Si2GeC [P-4m2] was studied in SCAN (remark: doubtful: it includes the strain energy of another functional's geometry), where its SiC–SiGe mixing energy (F-43m endmembers as reference) equals 448.8 meV/atom.